DFT results

Mg4PBr5 [P-62m], (10-10) surface, 6.8 Å film by r2SCAN meta-GGA -> mean NN distance 2.529 Å, distance between the top and bottom atomic planes of the slab 4.963 Å, shortest interatomic contact 2.418 Å
In₂NP [#156] by DFT (PBEsol) -> a 3.820 Å, unit cell dimension c 6.372 Å
Ga₃As₂Sb [#119] by PBE+D3(BJ) (remark: doubtful: the gap is so narrow that the bands may be crossed or inverted) -> theoretical direct gap E_g,dir 0.027 eV
thiospinel Co₃S₄, aluminum dopant on a cobalt site (AlCo) (4-fold site), 8.33% Al doping by DFT (PBEsol) -> DOS near E_F (about ±0.4 eV) 0.588 states/eV per atom